crystal & theory & remark & thermodynamic threshold energy at 0 K [eV] \\
\hline
the gas-phase dissociative ionization e⁻ + GaCl(OiPr) → GaCl⁺ + OiPr + 2 e⁻ & PBE0-D3(BJ)//ωB97X-D3(BJ) & not checked against measurements & 11.32 \\